Simulation summary

r²SCAN+rVV10//rev-vdW-DF2 predicts that the reaction CCCC(CF)O* → CCCC(C)O* + F* on Al/Cu-terminated θ-CuAl2(101) (remark: the same calculation in rev-vdW-DF2 missed its lab check; the surface itself rearranges; the barrier may be far too high, as the top wasn't joined to the reactant; no saddle, as the path falls straight to the products) has a ΔE$_{max}$ of the proposed path vs. adsorbed reactant of 0.52 eV.
r²SCAN+rVV10//rev-vdW-DF2 gives SiH$_{4}$(a) → SiH$_{3}$(a) + H(a) on the Rh(211) surface with a preadsorbed chlorine density of 5.6 atoms/nm² (1.07 nm² surface supercell) (remark: the same calculation in rev-vdW-DF2 missed its lab check on clean surfaces' barriers; an adsorbed state may be short-lived; only a state on top of the layer, and a chemisorbed one may have been missed; it may split as it lands; no saddle, as the path falls straight to the products; the slab's lower magnetic state isn't used; the top lies below the separated reactants or products) a ΔE$_{max}$ of the proposed path vs. adsorbed reactant of -0.16 eV.
rev-vdW-DF2 gives the reaction BH3* → BH2* + H* on Ir(111) precovered with 2.5 Me-amd per nm² (1.61 nm² cell, Me-amd: N,N'-dimethylacetamidinate) (remark: this method missed its lab check on clean surfaces' barriers; no saddle was found on the path; further bonds break past the saddle; the top lies below the separated reactants or products) a ΔE$_{max}$ of the proposed path vs. adsorbed reactant of -0.01 eV and a maximum energy along the proposed path relative to the separately adsorbed products of -0.04 eV.
rev-vdW-DF2 predicts that the reaction SiH3N(CH3)2* → N(CH3)2* + SiH3* on Si-terminated C54-TiSi2(111) precovered with 3.7 N(CH3)2 per nm² (1.36 nm² surface supercell) (remark: this method missed its lab check on clean surfaces' barriers; an adsorbed state may be short-lived; it may split as it lands; the layer rearranges into a higher form than its reference, and a lower one may exist; the barrier may be far too high, as the top wasn't joined to the reactant; no saddle, as the path falls straight to the products) has a ΔE$_{max}$ of the proposed path vs. adsorbed reactant of 1.11 eV.
r²SCAN+rVV10//rev-vdW-DF2 predicts that scission of surface-bound SiH$_{2}$SiH into surface-bound SiH$_{2}$ and SiH on the Co/Si termination of CoSi$_{2}$(110) (remark: the same calculation in rev-vdW-DF2 missed its lab check; the barrier may be far too high, as the path may not begin at the reactant's lowest pose; no saddle, as the path falls straight to the products) has a ΔE$_{max}$ of the proposed path vs. adsorbed reactant of 0.86 eV.
rev-vdW-DF2 gives the reaction Zn(Me-amd)(C2H5)* → Zn(C2H5)* + Me-amd* on Ni(111) (Me-amd: N,N'-dimethylacetamidinate) (remark: this method missed its lab check; no saddle was found on the path) a ΔE$_{max}$ of the proposed path vs. adsorbed reactant of 0.00 eV and an E$_{max}$ of the proposed path vs. gas-phase reactant of -2.53 eV.
optB88-vdW//rev-vdW-DF2 gives *AlClI$_{2}$ → *AlClI + *I on NiAl(100) (Al-terminated) (remark: the same calculation in rev-vdW-DF2 missed its lab check; no saddle, as the path falls straight to the products) a ΔE$_{max}$ of the proposed path vs. adsorbed reactant of 0.01 eV and an E$_{max}$ of the proposed path vs. gas-phase reactant of -3.10 eV.
RPBE//rev-vdW-DF2 predicts that the reaction Al(EtCp)I* → AlI* + (EtCp)* on Al-terminated Ni2Al3(10-11) (remark: no saddle, as the path falls straight to the products) has a ΔE$_{max}$ of the proposed path vs. adsorbed reactant of 0.08 eV.